{"compound": "O-covered Mo(110) (0.50 ML, threefold sites, 2×1)", "system": "surface Mo atom (bonded to H, O and 10 Mo, and to N of the adsorbate; 1.1 Å below the adsorbate-free surface's top heavy atom) beside the adsorbed product of the step NH3 → NH2* + H* (NH3 dissociates at a bond to H), adsorbed at a surface density of 0.89 × 10¹⁴ per cm²", "method": "PBEsol ΔSCF on r²SCAN+rVV10 geometries", "remark": "the product may have lower forms", "binding energy E_b of the molybdenum 3d5/2 level with respect to the Fermi energy after calibration to one experimental line [eV]": 228.17, "Mo 3d5/2 relative binding energy (substrate line set to zero) [eV]": 0.27}